| formula | space group | functional | result |
|---|---|---|---|
| YTe2 | Immm | r2SCAN+rVV10 | Y 4d partial density of states at the Fermi level per eV per Y atom 0.15; Te 5s partial density of states at the Fermi level per eV per Te atom 0.009; Te 5p partial density of states at the Fermi level per eV per Te atom 0.37 |
| Ta2VFe5B2 | P4/mbm | r2SCAN | Ta 5d partial density of states at the Fermi level per eV per Ta atom 0.23; V 3d partial density of states at the Fermi level per eV per V atom 0.23; Fe 3d partial density of states at the Fermi level per eV per Fe atom 0.40; B 2p partial density of states at the Fermi level per eV per B atom 0.075 |
| Al2Au5Y | No. 71 | r2SCAN | Y 4d partial density of states at the Fermi level per eV per Y atom 0.57; Au 5d partial density of states at the Fermi level per eV per Au atom 0.083; Al 3p partial density of states at the Fermi level per eV per Al atom 0.38 |
| La6Sb5Se | C2/m | r2SCAN+rVV10 | La 5d partial density of states at the Fermi level per eV per La atom 0.35; La 4f partial density of states at the Fermi level per eV per La atom 0.045; Sb 5s partial density of states at the Fermi level per eV per Sb atom 0.001; Sb 5p partial density of states at the Fermi level per eV per Sb atom 0.063; Se 4p partial density of states at the Fermi level per eV per Se atom 0.031 |
| Ga4SnBi | F-43m | r2SCAN | Ga 4s partial density of states at the Fermi level per eV per Ga atom 0.12; Ga 4p partial density of states at the Fermi level per eV per Ga atom 0.25; Sn 5s partial density of states at the Fermi level per eV per Sn atom 0.071; Sn 5p partial density of states at the Fermi level per eV per Sn atom 0.41; Bi 6s partial density of states at the Fermi level per eV per Bi atom 0.025; Bi 6p partial density of states at the Fermi level per eV per Bi atom 0.61 |
| Sr2MgSbO6 | Fm-3m | r2SCAN | Sr 4d partial density of states at the Fermi level per eV per Sr atom 0.039; Sb 5s partial density of states at the Fermi level per eV per Sb atom 0.00; Sb 5p partial density of states at the Fermi level per eV per Sb atom 0.008; O 2p partial density of states at the Fermi level per eV per O atom 0.64 |
| Rh4Nd3Ge13 | No. 223 | r2SCAN | Nd 5d partial density of states at the Fermi level per eV per Nd atom 0.29; Rh 4d partial density of states at the Fermi level per eV per Rh atom 0.22; Ge 4s partial density of states at the Fermi level per eV per Ge atom 0.046; Ge 4p partial density of states at the Fermi level per eV per Ge atom 0.24 |
| TiP4 | C2/c | r2SCAN | Ti 3d partial density of states at the Fermi level per eV per Ti atom 1.20; P 3p partial density of states at the Fermi level per eV per P atom 0.10 |
| Ca3LaCo8P8 | P4/mmm | r2SCAN | Ca 3d partial density of states at the Fermi level per eV per Ca atom 0.30; La 5d partial density of states at the Fermi level per eV per La atom 0.79; La 4f partial density of states at the Fermi level per eV per La atom 0.11; Co 3d partial density of states at the Fermi level per eV per Co atom 0.65; P 3p partial density of states at the Fermi level per eV per P atom 0.25 |
| Cs2CuRuCl6 | P-3m1 | r2SCAN+rVV10 | Cu 3d partial density of states at the Fermi level per eV per Cu atom 0.68; Ru 4d partial density of states at the Fermi level per eV per Ru atom 0.54; Cl 3p partial density of states at the Fermi level per eV per Cl atom 0.088 |
| YScPtCu | Amm2 | r2SCAN | Y 4d partial density of states at the Fermi level per eV per Y atom 0.86; Sc 3d partial density of states at the Fermi level per eV per Sc atom 0.83; Pt 5d partial density of states at the Fermi level per eV per Pt atom 0.093; Cu 3d partial density of states at the Fermi level per eV per Cu atom 0.065 |
| Sn6AcLa | No. 123 | r2SCAN | La 5d partial density of states at the Fermi level per eV per La atom 0.51; La 4f partial density of states at the Fermi level per eV per La atom 0.25; Ac 6d partial density of states at the Fermi level per eV per Ac atom 0.43; Ac 5f partial density of states at the Fermi level per eV per Ac atom 0.25; Sn 5s partial density of states at the Fermi level per eV per Sn atom 0.086; Sn 5p partial density of states at the Fermi level per eV per Sn atom 0.52 |
| Zn3PtHf4 | No. 25 | r2SCAN | Hf 5d partial density of states at the Fermi level per eV per Hf atom 1.02; Pt 5d partial density of states at the Fermi level per eV per Pt atom 0.25; Zn 3d partial density of states at the Fermi level per eV per Zn atom 0.024 |
| GaCuNiZr | No. 216 | r2SCAN | Zr 4d partial density of states at the Fermi level per eV per Zr atom 0.57; Ni 3d partial density of states at the Fermi level per eV per Ni atom 0.39; Cu 3d partial density of states at the Fermi level per eV per Cu atom 0.14; Ga 4s partial density of states at the Fermi level per eV per Ga atom 0.010; Ga 4p partial density of states at the Fermi level per eV per Ga atom 0.22 |
| SnAlCu6 | No. 187 | r2SCAN | Cu 3d partial density of states at the Fermi level per eV per Cu atom 0.099; Al 3p partial density of states at the Fermi level per eV per Al atom 0.49; Sn 5s partial density of states at the Fermi level per eV per Sn atom 0.082; Sn 5p partial density of states at the Fermi level per eV per Sn atom 0.42 |
| Zn5Au2 | No. 15 | r2SCAN | Au 5d partial density of states at the Fermi level per eV per Au atom 0.061; Zn 3d partial density of states at the Fermi level per eV per Zn atom 0.006 |